Computed values

Formula  Space group  System  Functional  Work function [eV]
hexagonal TaMoCN  #187  (11-20) surface plane, 10.8 Å thin film  GGA-PBEsol  3.45